Sr2AgGa3 (P-6m2) by SevenNet-0 (machine-learned potential) -> Voigt–Reuss–Hill shear modulus 8.90 GPa, Hill-averaged Young's modulus 24.45 GPa, C11 50.36 GPa, C12 35.86 GPa, C13 24.34 GPa, C33 33.99 GPa
AuK2H (R-3m) by DFT-PBEsol -> Voigt–Reuss–Hill shear modulus 6.38 GPa, Hill-averaged Young's modulus 16.47 GPa, C11 17.49 GPa, C12 8.32 GPa, C13 10.59 GPa
CdMg4S2Se3 (Imm2) by PET-MAD-S 1.6 (machine-learned potential) -> Voigt–Reuss–Hill shear modulus 18.90 GPa, Hill-averaged Young's modulus 50.56 GPa, VRH Poisson's ratio 0.337, polycrystalline longitudinal sound velocity 4.790 km s⁻¹, transverse sound velocity vt of the polycrystalline aggregate 2.374 km s⁻¹, elastic-constant Debye temperature TD 270.3 K
Mg2Ge3O8 (C2/m) by SevenNet-l3i5 (machine-learned potential) -> Voigt–Reuss–Hill shear modulus 60.10 GPa, Hill-averaged Young's modulus 157.4 GPa, VRH Poisson's ratio 0.310, polycrystalline longitudinal sound velocity 6.821 km s⁻¹, transverse sound velocity vt of the polycrystalline aggregate 3.582 km s⁻¹, elastic-constant Debye temperature TD 540.2 K
SnCaAs2O8 (C2/m) by MACE-MPA-0 (machine-learned potential) -> Voigt–Reuss–Hill shear modulus 39.55 GPa, Hill-averaged Young's modulus 97.06 GPa, VRH Poisson's ratio 0.227, polycrystalline longitudinal sound velocity 5.178 km s⁻¹, transverse sound velocity vt of the polycrystalline aggregate 3.076 km s⁻¹, elastic-constant Debye temperature TD 416.3 K
GeSi5 (P3m1) by PET-OMAD-S (machine-learned potential) -> Voigt–Reuss–Hill shear modulus 48.70 GPa, Hill-averaged Young's modulus 122.5 GPa, C11 157.0 GPa, C12 52.41 GPa, C13 43.37 GPa, C33 165.3 GPa
AgCNTe (Pnnm) by PET-OMat-S (machine-learned potential) -> Voigt–Reuss–Hill shear modulus 6.91 GPa, Hill-averaged Young's modulus 16.01 GPa, VRH Poisson's ratio 0.158, polycrystalline longitudinal sound velocity 2.119 km s⁻¹, transverse sound velocity vt of the polycrystalline aggregate 1.350 km s⁻¹, elastic-constant Debye temperature TD 144.4 K
Al2RhMo5 (P-4m2) by SevenNet-0 (machine-learned potential) -> Voigt–Reuss–Hill shear modulus 75.69 GPa, Hill-averaged Young's modulus 205.2 GPa, C11 391.3 GPa, C12 168.3 GPa, C13 144.0 GPa, C33 434.4 GPa
NaBO2 (I-42d) by DFT-PBEsol -> Voigt–Reuss–Hill shear modulus 93.26 GPa, Hill-averaged Young's modulus 232.6 GPa, C11 327.7 GPa, C12 69.65 GPa, C13 106.9 GPa
CuTaHf (P4/nmm) by PET-MAD-S 1.6 (machine-learned potential) -> Voigt–Reuss–Hill shear modulus 46.46 GPa, Hill-averaged Young's modulus 124.5 GPa, C11 154.3 GPa, C12 114.4 GPa, C13 110.4 GPa, C33 198.3 GPa
Y3PTe2 (P-3m1) by PET-OMat-S (machine-learned potential) -> Voigt–Reuss–Hill shear modulus 33.93 GPa, Hill-averaged Young's modulus 86.59 GPa, C11 109.2 GPa, C12 33.28 GPa, C13 51.13 GPa, C33 90.38 GPa
chalcopyrite GaLiTe2 (I-42d) by PET-OMAD-S (machine-learned potential) -> Voigt–Reuss–Hill shear modulus 11.51 GPa, Hill-averaged Young's modulus 30.35 GPa, C11 36.96 GPa, C12 19.08 GPa, C13 25.20 GPa, C33 40.11 GPa
WTaSi2C4 (P3m1) by PET-OMAD-S (machine-learned potential) -> Voigt–Reuss–Hill shear modulus 83.49 GPa, Hill-averaged Young's modulus 222.3 GPa, C11 353.8 GPa, C12 126.4 GPa, C13 147.4 GPa, C33 441.2 GPa
PdPtMgSi (Pmmm) by MACE-MPA-0 (machine-learned potential) -> Voigt–Reuss–Hill shear modulus 47.10 GPa, Hill-averaged Young's modulus 127.7 GPa, VRH Poisson's ratio 0.356, polycrystalline longitudinal sound velocity 4.573 km s⁻¹, transverse sound velocity vt of the polycrystalline aggregate 2.163 km s⁻¹, elastic-constant Debye temperature TD 296.5 K
CsCaLaCl6 (P312) by PET-MAD-S 1.6 (machine-learned potential) -> Voigt–Reuss–Hill shear modulus 5.04 GPa, Hill-averaged Young's modulus 13.19 GPa, C11 25.40 GPa, C12 15.06 GPa, C13 7.40 GPa, C33 10.16 GPa
MoCu3As2 (P-4m2) by PET-OMat-S (machine-learned potential) -> Voigt–Reuss–Hill shear modulus 36.90 GPa, Hill-averaged Young's modulus 100.8 GPa, C11 153.4 GPa, C12 91.74 GPa, C13 108.0 GPa, C33 236.6 GPa